r2SCAN predicts that Ta2Nb2P3S (P-6m2) has a modulus of rigidity (G) of 127 GPa and a Young's modulus (Y) of 315 GPa.
r²SCAN+rVV10 predicts that cubic TiN (100)/β-KBiS2 (10-14) has a shortest nearest-neighbor distance across the interface of 2.46 Å and an interfacial dipole of -0.596 eV.
HSE06+SOC gives AlAs0.25Sb0.75/AlAs on AlAs0.625Sb0.375(001) an E_c(AlAs) - E_c(AlAs0.25Sb0.75) of -0.258 eV, an E_v(AlAs0.25Sb0.75) - E_v(AlAs) of 0.737 eV, a theoretical E_g(AlAs0.25Sb0.75) of 1.21 eV and a theoretical E_g(AlAs) of 1.69 eV.
r²SCAN+rVV10 with HSE06 band edges predicts that R-3m RbHoSe2(0001) on R-3m RbLuSe2(0001), fit 2 (remark: 4f levels left out) has an E_v(RbHoSe2) - E_v(RbLuSe2) of -0.0739 eV and an E_c(RbHoSe2) - E_c(RbLuSe2) of -0.165 eV.
r2SCAN gives BeGeN2 (Pmc21) an average volume per atom of 9.2 Å^3/atom.
r²SCAN+rVV10 gives cubic CdS (100)/defect chalcopyrite ZnIn2Se4 (100) an interface separation energy of 1.61 J m-2, a shortest nearest-neighbor distance across the interface of 2.40 Å and an interfacial dipole of 0.540 eV.
HSE06 gives Al2CuSiBS7 (P3_1, no. 144) a theoretical minimum direct band gap of 2.65 eV.
r²SCAN+rVV10 gives fcc Au (110)/tetragonal PbTiO3 (100) (remark: this method failed a lab check: work of separation) an interface separation energy of 0.976 J m-2.
r²SCAN+rVV10 with HSE06 band edges gives the cubic Pd3Sn (100)/chalcopyrite CuAlTe2 (001) interface (remark: this method failed a lab check: a barrier's change between two metals on one substrate) an electron Schottky barrier of 1.64 eV and a hole Schottky barrier of 0.475 eV.
Experiment gives KTaO3 (cubic, Pm-3m) a density of 7.015 g/cm³ (single crystal). r2SCAN predicts that potassium tantalate (Fd-3m, no. 227) has a crystal density of 6.02 g/cc, an E_compound − E_competing phases of 47 meV per atom and an E_coh of 6.35 eV/atom.
r²SCAN with HSE06 band edges gives CoSi2 on a GaP (001) substrate (remark: this method failed a lab check: a barrier's change between two contacts on one III–V crystal; this method failed a lab check: a barrier's change between two nitrides or other such compounds on Si or Ge) an electron Schottky barrier of 1.32 eV and a hole Schottky barrier of 0.917 eV.
r²SCAN+rVV10 predicts that fcc Pt (100)/orthorhombic V3B4 (001), coincidence cell 3 has an interface separation energy of 5.47 J m-2, a shortest nearest-neighbor distance across the interface of 2.30 Å and a contact potential difference (CPD) of 1.71 eV.
r²SCAN+rVV10 with HSE06 band edges predicts that the monoclinic CuAl (11-2)/cubic CaO (100) interface (remark: this method failed a lab check: a barrier's change between two metals on one substrate) has an electron Schottky barrier of 2.02 eV and a hole Schottky barrier of 3.29 eV.
r2SCAN gives Al30Nb3Ta2Zr4Hf (I4mm, no. 107) a ΔH_f of -0.45 eV/atom.
r²SCAN+rVV10 predicts that cubic YSb (100)/cubic SiGe (110) (remark: this method failed a lab check: work of separation) has an interface separation energy of 1.17 J m-2.
r²SCAN+rVV10 gives hexagonal Hf5Ge3 (10-10)/rhombohedral MoS2 (0001) a shortest nearest-neighbor distance across the interface of 2.49 Å and an interfacial dipole of -1.12 eV.